Computed values

XeF2 adsorbed on α-cristobalite SiO2(101) with 2.4 –OSi(CH3)3 and 2.4 –OH per nm², coverage 0.61 per nm², reacted: split into Xe (unbound), F (on Si) and CH3F (with CH3 from the surface, unbound), 2 Xe-F bonds opened; RPBE-D3//r2SCAN+rVV10 (remark: not checked against measurements; one of several forms of this termination; other products may be lower); energy change on reactive adsorption of the gas-phase molecule (negative if exothermic): -4.97 eV
SiH3 adsorbed on Si(100)-(2×1), with one OH and one H on each dimer, and every OH on the same side of the row, coverage 0.85 per nm², reacted: SiOH4 (with OH from the surface, unbound); rev-vdW-DF2//r2SCAN+rVV10 (remark: not checked against measurements; other products may be lower); energy change on reactive adsorption of the gas-phase molecule (negative if exothermic): -1.03 eV